{"formula": "Ba₃SrCa₄Sn₂Si₂", "sg": "Pm", "case": "superlattice period 1 + 1", "xc": "TASK", "calculated energy band gap [eV]": 1.0}
{"formula": "Ta-Rh-Cu-Au compound Ta₂Rh₂CuAu", "sg": "P4mm", "case": "superlattice period 2 + 2", "xc": "PET-OMAD-S (machine-learned potential)", "volume [A^3/atom]": 15}
{"formula": "scandium tantalum niobium nitride (Sc₂TaNbN₄)", "sg": "R3m", "case": "superlattice period 1 + 1", "xc": "LDA", "density of states within about 0.4 eV of the Fermi energy [states/eV per atom]": 0.102}
{"formula": "dimolybdenum carbide (Mo₂C)", "sg": "P-3m1", "xc": "r2SCAN+SOC", "volume [A^3/atom]": 12}
{"formula": "MoTe₂F", "sg": "R-3m", "xc": "PBEsol", "calculated energy band gap [eV]": 0.0}
{"formula": "lutetium bismuth oxide (Lu₂BiO₂)", "sg": "I4/mmm", "xc": "mBEEF", "imaginary refractive index (589 nm)": 0.353, "real refractive index (193 nm)": 1.191, "imaginary refractive index (193 nm)": 1.697}
{"formula": "Be-Co-Ir-Al compound Be₈CoIrAl₂", "sg": "P-4m2", "case": "superlattice period 1 + 1", "xc": "M08-SO", "absorption edge at α = 10 μm⁻¹ [eV]": 3.252, "589 nm reflectivity [%]": 34.43, "real refractive index (589 nm)": 3.840, "imaginary refractive index (589 nm)": 0.000, "real refractive index (193 nm)": 3.278, "imaginary refractive index (193 nm)": 2.932}
{"formula": "zinc blende ZnS", "sg": "F-43m", "xc": "DD-PBE0", "calculated energy band gap [eV]": 3.4, "measured": "band gap 3.6 eV (sphalerite)"}